* InGaZnO4 (amorphous, low density, 5.53 g/cm³), O atom (neighbours Ga at 1.82 Å (which has 4 O), Zn at 1.96 Å (4 O), In at 2.05 Å (5 O)), non-defective cell, melt-quench realization 2: LAK ΔSCF on r2SCAN geometries (remark: not checked against measurements; a learned potential made the glass) core-level O 1s binding-energy shift (relative to its element's mean in the defect-free film) 0.21 eV